monoclinic TiSiC₂ (space group Cm, no. 8), under 1.5 GPa
functional: PBE
longest Ti–neighbour distance in the first coordination sphere: 2.075 Å
dilatation ΔV/V: -0.822 %

GeSiO4 (space group Cmmm)
functional: PET-OMat-S+D3(BJ) (machine-learned potential)
volume per atom: 8.7 Å³/atom

orthorhombic Fe₂PtPd (space group Pmmm, no. 47)
functional: MACE-MPA-0 (machine-learned potential)
bulk elastic modulus: 187 GPa

tetragonal In₂GaAs₃ (space group I-4m2, no. 119)
functional: SevenNet-0 (machine-learned potential)
volume per atom: 27.6 Å³/atom

TiWC (space group P3m1)
functional: PBEsol
volume per atom: 12.3 Å³/atom

tetragonal TlInTe₂ (space group I4/mcm, no. 140), under +4.5% shear between [100] and [001]
functional: PBE
m_e*: 0.18 mₑ

trigonal ordered Mg₀.₅Cd₀.₂₅Zn₀.₂₅O (space group P3m1, no. 156), +3.6% biaxial (11-20) strain at constant perpendicular cell length
functional: PBE
remark: doubtful
ε(0): 10.0

CaSnZnO3 (space group P4mm)
functional: rev-vdW-DF2
unit cell dimension a: 3.941 Å
unit cell dimension c: 12.06 Å
density: 4.827 g/cc
mean NN distance: 2.133 Å